compound  space group  method  result
tetragonal Fe<sub>3</sub>Co<sub>4</sub>Si  I4/mmm, #139  DFT (r2SCAN)  theoretical density 7.97 g/cm^3; E<sub>compound</sub> − E<sub>competing</sub> phases 13 meV/atom; cohesive energy per atom 5.00 eV atom⁻¹; electronic density of states at the Fermi level N(E<sub>F</sub>) 0.23 per eV per atom
orthorhombic Rb<sub>16</sub>Fe<sub>15</sub>PdF<sub>48</sub>  Fmmm, #69  r2SCAN+U  theoretical density 4.56 g/cm^3; E<sub>compound</sub> − E<sub>competing</sub> phases 23 meV/atom
ScTa4C4  P-3m1  DFT (r2SCAN)  theoretical density 12.30 g/cm^3; E<sub>compound</sub> − E<sub>competing</sub> phases 0 meV/atom; cohesive energy per atom 8.15 eV atom⁻¹; electronic density of states at the Fermi level N(E<sub>F</sub>) 0.25 per eV per atom
Ni47RhGe16  I4/mmm  DFT (r2SCAN)  theoretical density 9.41 g/cm^3; E<sub>compound</sub> − E<sub>competing</sub> phases 6 meV/atom; cohesive energy per atom 4.71 eV atom⁻¹; electronic density of states at the Fermi level N(E<sub>F</sub>) 0.49 per eV per atom
tetragonal PrHgSn<sub>2</sub>  P4/mmm, #123  r2SCAN+rVV10  theoretical density 9.31 g/cm^3; E<sub>compound</sub> − E<sub>competing</sub> phases 7 meV/atom; electronic density of states at the Fermi level N(E<sub>F</sub>) 0.51 per eV per atom
Cr11Si24Te  F222  r2SCANh  theoretical density 5.28 g/cm^3; E<sub>compound</sub> − E<sub>competing</sub> phases 296 meV/atom
hexagonal Li<sub>2</sub>Mg<sub>6</sub>Cu  P-62m, #189  DFT (r2SCAN)  theoretical density 2.07 g/cm^3; E<sub>compound</sub> − E<sub>competing</sub> phases 45 meV/atom; cohesive energy per atom 1.95 eV atom⁻¹; electronic density of states at the Fermi level N(E<sub>F</sub>) 0.41 per eV per atom
tetragonal ordered Co<sub>3</sub>Ge<sub>0.5</sub>Si<sub>0.5</sub>  P4/mmm, #123  DFT (r2SCAN)  theoretical density 8.58 g/cm^3; E<sub>compound</sub> − E<sub>competing</sub> phases 15 meV/atom; cohesive energy per atom 4.74 eV atom⁻¹; electronic density of states at the Fermi level N(E<sub>F</sub>) 0.46 per eV per atom
rhombohedral KCu<sub>4</sub>Se<sub>2</sub>  R-3m, #166  DFT (r2SCAN)  theoretical density 5.82 g/cm^3; E<sub>compound</sub> − E<sub>competing</sub> phases 137 meV/atom; cohesive energy per atom 3.40 eV atom⁻¹; electronic density of states at the Fermi level N(E<sub>F</sub>) 0.20 per eV per atom
Tm2Ni2In  Cmmm  DFT (r2SCAN)  theoretical density 9.78 g/cm^3; E<sub>compound</sub> − E<sub>competing</sub> phases -35 meV/atom; electronic density of states at the Fermi level N(E<sub>F</sub>) 0.49 per eV per atom
GdAg3Se3  R-3  DFT (r2SCAN)  theoretical density 7.09 g/cm^3; E<sub>compound</sub> − E<sub>competing</sub> phases 15 meV/atom; cohesive energy per atom 3.73 eV atom⁻¹
tetragonal ScZnGa<sub>2</sub>  P4/mmm, #123  DFT (r2SCAN)  theoretical density 6.29 g/cm^3; E<sub>compound</sub> − E<sub>competing</sub> phases 0 meV/atom; cohesive energy per atom 3.30 eV atom⁻¹; electronic density of states at the Fermi level N(E<sub>F</sub>) 0.27 per eV per atom